Computed values

Task: estimate the r²SCAN result for MgPt7Sn2P2 (I4/mmm, #139).
Answer: interband part of Im ε(ω) at a photon energy of 3 eV 12 and interband part of Im ε(ω) at a photon energy of 5 eV 5.7

Task: estimate the r2SCAN+rVV10 result for La3Sb2S (Immm, #71).
Answer: interband part of Im ε(ω) at a photon energy of 0.5 eV 4.7, interband part of Im ε(ω) at a photon energy of 0.75 eV 1.5, interband part of Im ε(ω) at a photon energy of 1 eV 0.67, interband part of Im ε(ω) at a photon energy of 1.25 eV 1.1, interband part of Im ε(ω) at a photon energy of 1.5 eV 3.7 and interband part of Im ε(ω) at a photon energy of 2 eV 6.9

Q: What does r²SCAN give for YAu7Ga5 (Imm2, #44)?
A: The interband part of Im ε(ω) at a photon energy of 0.5 eV is 158, the interband part of Im ε(ω) at a photon energy of 0.75 eV is 97, the interband part of Im ε(ω) at a photon energy of 1 eV is 72, the interband part of Im ε(ω) at a photon energy of 1.25 eV is 52, the interband part of Im ε(ω) at a photon energy of 1.5 eV is 40 and the interband part of Im ε(ω) at a photon energy of 2 eV is 21.

Q: What does r²SCAN give for Li2CaMg10 (Fmmm)?
A: The interband part of Im ε(ω) at a photon energy of 3 eV is 3.8 and the interband part of Im ε(ω) at a photon energy of 5 eV is 1.0.

Q: What does r²SCAN give for La2Mn3Cu9As7 (P-6, #174)?
A: The interband part of Im ε(ω) at a photon energy of 0.5 eV is 11, the interband part of Im ε(ω) at a photon energy of 0.75 eV is 11, the interband part of Im ε(ω) at a photon energy of 1 eV is 13, the interband part of Im ε(ω) at a photon energy of 1.25 eV is 19, the interband part of Im ε(ω) at a photon energy of 1.5 eV is 22 and the interband part of Im ε(ω) at a photon energy of 2 eV is 25.

Q: What does r²SCAN give for Y3IrAu2 (P4/mmm, #123)?
A: The interband part of Im ε(ω) at a photon energy of 0.5 eV is 68, the interband part of Im ε(ω) at a photon energy of 0.75 eV is 33, the interband part of Im ε(ω) at a photon energy of 1 eV is 21, the interband part of Im ε(ω) at a photon energy of 1.25 eV is 10, the interband part of Im ε(ω) at a photon energy of 1.5 eV is 6.5 and the interband part of Im ε(ω) at a photon energy of 2 eV is 6.8.

Q: What does r²SCAN give for BaNiGe (C2/m, #12)?
A: The interband part of Im ε(ω) at a photon energy of 0.5 eV is 41, the interband part of Im ε(ω) at a photon energy of 0.75 eV is 28, the interband part of Im ε(ω) at a photon energy of 1 eV is 22, the interband part of Im ε(ω) at a photon energy of 1.25 eV is 13, the interband part of Im ε(ω) at a photon energy of 1.5 eV is 12 and the interband part of Im ε(ω) at a photon energy of 2 eV is 10.

Task: estimate the r²SCAN result for Ni2Zn3 (R-3m, #166).
Answer: interband part of Im ε(ω) at a photon energy of 3 eV 12 and interband part of Im ε(ω) at a photon energy of 5 eV 7.0

Q: What does r2SCAN+rVV10 give for Ba2IrBiN (P4/mmm, #123)?
A: The interband part of Im ε(ω) at a photon energy of 0.5 eV is 31, the interband part of Im ε(ω) at a photon energy of 0.75 eV is 17, the interband part of Im ε(ω) at a photon energy of 1 eV is 12, the interband part of Im ε(ω) at a photon energy of 1.25 eV is 9.3, the interband part of Im ε(ω) at a photon energy of 1.5 eV is 7.2 and the interband part of Im ε(ω) at a photon energy of 2 eV is 4.8.

Q: What does r²SCAN give for LaMg11Al (C2/m, #12)?
A: The interband part of Im ε(ω) at a photon energy of 0.5 eV is 73, the interband part of Im ε(ω) at a photon energy of 0.75 eV is 68, the interband part of Im ε(ω) at a photon energy of 1 eV is 64, the interband part of Im ε(ω) at a photon energy of 1.25 eV is 63, the interband part of Im ε(ω) at a photon energy of 1.5 eV is 45 and the interband part of Im ε(ω) at a photon energy of 2 eV is 19.

Task: estimate the r²SCAN result for Sc2CoCu (P4/mmm).
Answer: interband part of Im ε(ω) at a photon energy of 3 eV 10 and interband part of Im ε(ω) at a photon energy of 5 eV 6.8

Task: estimate the r²SCAN result for ScMgZrAg (P4mm, #99).
Answer: interband part of Im ε(ω) at a photon energy of 0.5 eV 56, interband part of Im ε(ω) at a photon energy of 0.75 eV 40, interband part of Im ε(ω) at a photon energy of 1 eV 38, interband part of Im ε(ω) at a photon energy of 1.25 eV 40, interband part of Im ε(ω) at a photon energy of 1.5 eV 31 and interband part of Im ε(ω) at a photon energy of 2 eV 19

Task: estimate the r2SCAN+rVV10 result for La6P2Se3S (C2/m, #12).
Answer: interband part of Im ε(ω) at a photon energy of 3 eV 4.1 and interband part of Im ε(ω) at a photon energy of 5 eV 6.8

Q: What does r2SCAN+U give for InW3O9 (P6mm)?
A: The interband part of Im ε(ω) at a photon energy of 0.5 eV is 2.2, the interband part of Im ε(ω) at a photon energy of 0.75 eV is 0.65, the interband part of Im ε(ω) at a photon energy of 1 eV is 0.31, the interband part of Im ε(ω) at a photon energy of 1.25 eV is 0.16, the interband part of Im ε(ω) at a photon energy of 1.5 eV is 0.09 and the interband part of Im ε(ω) at a photon energy of 2 eV is 0.03.

Q: What does r²SCAN give for Sr3Ag2Zn2 (C2/m, #12)?
A: The interband part of Im ε(ω) at a photon energy of 0.5 eV is 87, the interband part of Im ε(ω) at a photon energy of 0.75 eV is 48, the interband part of Im ε(ω) at a photon energy of 1 eV is 29, the interband part of Im ε(ω) at a photon energy of 1.25 eV is 20, the interband part of Im ε(ω) at a photon energy of 1.5 eV is 14 and the interband part of Im ε(ω) at a photon energy of 2 eV is 9.7.

Task: estimate the r²SCAN result for Ag5Ga2Al4 (C2/m, #12).
Answer: interband part of Im ε(ω) at a photon energy of 3 eV 10 and interband part of Im ε(ω) at a photon energy of 5 eV 3.1

Task: estimate the r²SCAN result for Sc2Ru3Al (Cmmm, #65).
Answer: interband part of Im ε(ω) at a photon energy of 3 eV 14 and interband part of Im ε(ω) at a photon energy of 5 eV 13

Task: estimate the r²SCAN result for Mg2Pd8Zn (P4/mmm, #123).
Answer: interband part of Im ε(ω) at a photon energy of 3 eV 10 and interband part of Im ε(ω) at a photon energy of 5 eV 5.2

Task: estimate the r²SCAN result for Sc2Mg3Ga3 (Pm).
Answer: interband part of Im ε(ω) at a photon energy of 0.5 eV 58, interband part of Im ε(ω) at a photon energy of 0.75 eV 36, interband part of Im ε(ω) at a photon energy of 1 eV 40, interband part of Im ε(ω) at a photon energy of 1.25 eV 34, interband part of Im ε(ω) at a photon energy of 1.5 eV 27 and interband part of Im ε(ω) at a photon energy of 2 eV 24

Q: What does r2SCAN+rVV10 give for TaNbW2S8 (Pmm2, #25)?
A: The interband part of Im ε(ω) at a photon energy of 0.5 eV is 21, the interband part of Im ε(ω) at a photon energy of 0.75 eV is 13, the interband part of Im ε(ω) at a photon energy of 1 eV is 2.8, the interband part of Im ε(ω) at a photon energy of 1.25 eV is 0.97, the interband part of Im ε(ω) at a photon energy of 1.5 eV is 0.66 and the interband part of Im ε(ω) at a photon energy of 2 eV is 0.53.

Task: estimate the r²SCAN result for Ba3Mg4Sn4 (Immm, #71).
Answer: interband part of Im ε(ω) at a photon energy of 3 eV 16 and interband part of Im ε(ω) at a photon energy of 5 eV 4.9

Q: What does r²SCAN give for Sr3MgPd8 (R3m, #160)?
A: The interband part of Im ε(ω) at a photon energy of 0.5 eV is 58, the interband part of Im ε(ω) at a photon energy of 0.75 eV is 37, the interband part of Im ε(ω) at a photon energy of 1 eV is 30, the interband part of Im ε(ω) at a photon energy of 1.25 eV is 28, the interband part of Im ε(ω) at a photon energy of 1.5 eV is 29 and the interband part of Im ε(ω) at a photon energy of 2 eV is 16.

Task: estimate the r²SCAN result for Ru2TiGe (P4/mmm).
Answer: interband part of Im ε(ω) at a photon energy of 0.5 eV 3.5, interband part of Im ε(ω) at a photon energy of 0.75 eV 11, interband part of Im ε(ω) at a photon energy of 1 eV 28, interband part of Im ε(ω) at a photon energy of 1.25 eV 24, interband part of Im ε(ω) at a photon energy of 1.5 eV 22 and interband part of Im ε(ω) at a photon energy of 2 eV 23

Task: estimate the r²SCAN result for Sc2Ni3Rh3 (Pmmm, #47).
Answer: interband part of Im ε(ω) at a photon energy of 3 eV 18 and interband part of Im ε(ω) at a photon energy of 5 eV 8.3